DFT results

We ran MACE-MPA-0+D3(BJ) (machine-learned potential) on Mg2Zn3S5 (space group C2) and found that its shear modulus (Hill average) is 23.00 GPa, its Young's modulus (Hill average) is 62.23 GPa, its Poisson's ratio (Hill average) is 0.353, its longitudinal speed of sound in a polycrystal is 5.565 km/s, its transverse speed of sound in a polycrystal is 2.653 km/s and its elastic Debye temperature is 324.2 K.
When In2Rb2SeS3 (space group Pm) is calculated with SevenNet-l3i5 (machine-learned potential), the shear modulus (Hill average) is 16.97 GPa, the Young's modulus (Hill average) is 44.21 GPa, the highest zone-centre vibration of the computed cell is 250.4 cm⁻¹, the energy of mixing from RbInS2 and RbInSe2 in the R-3m structure is 7.338 meV/atom, the Poisson's ratio (Hill average) is 0.303 and the longitudinal speed of sound in a polycrystal is 3.676 km/s.